ordered Ta₀.₅Nb₀.₅As₂ (space group Cm, no. 8), +1.5% uniaxial strain along [001] by DFT-PBEsol (remark: without LO-TO splitting) => top zone-centre optical mode 283 cm-1
VHfSi₂C₄ (space group P3m1, no. 156) by DFT-r2SCAN (remark: without LO-TO splitting) => top zone-centre optical mode 888 cm-1